crystal & space group & case & functional & remark & result \\
\hline
anti-CdI2-type Ti$_2$O & #164 & - & PBEsol+DMFT & - & largest long-lived d-shell local moment in the paramagnetic state 0.067 μB; max. instantaneous d moment 1.575 μB; mass enhancement m*/m 1.225 \\
YZrSbO6 & P-31c & - & vdW-DF-cx & doubtful: it includes the strain energy of another functional's geometry & ΔH$_f$ -2.75 eV per atom \\
Rb2MgH4 & I4/mmm & - & BEEF-vdW & - & theoretical band gap 3.48 eV \\
Sc$_4$PAsBi$_2$ & #10 & -3% biaxial strain in the (010) plane & r²SCAN+rVV10 & - & theoretical band gap 0.00 eV \\
Pd$_2$Se$_3$ & #166 & - & PBEsol+DMFT & - & largest long-lived d-shell local moment in the paramagnetic state 0.025 μB; max. instantaneous d moment 0.957 μB; mass enhancement m*/m 1.032 \\
NiGe$_2$F$_6$ & #12 & - & rev-vdW-DF2 & - & largest local spin magnetic moment μ$_{spin}$ 1.673 μB \\
In2AlGaS4 (indium aluminum gallium sulfide) & C2 & at 2 GPa & TASK & - & theoretical direct band gap 0.737 eV \\
SrP$_6$ & #221 & - & optB88-vdW & - & average DOS within approximately ±0.2 eV of the Fermi level 0.411 states/eV per atom \\
Cd$_7$S$_5$SeTe & #160 & at 6 GPa & DFT-r2SCAN & - & atomic volume 20.3 Å3/atom \\
SnCuAgY & #216 & - & optPBE-vdW & - & ΔH$_f$ -0.35 eV per atom \\
YTiF6 & Fm-3m & - & DFT-PBEsol & - & total magnetic moment per atom 0.12 μ_B/atom \\
C$_{18}$H$_8$N$_4$O$_2$ & #14 & at 1 GPa & r²SCAN+D3(BJ) & without LO-TO splitting & highest-frequency Γ mode without LO–TO splitting 3226 cm-1 \\